Within r²SCAN+rVV10, Sc₈Fe₂InGa₅ (I4/mmm, No. 139) (remark: doubtful: the cells may be in different spin or electronic states, so their differences needn't come from the stated change) is found to have an E_mix (ref. Sc₄FeGa₃ and Sc₄FeIn₃, both P4/mmm) of 12.82 meV/atom.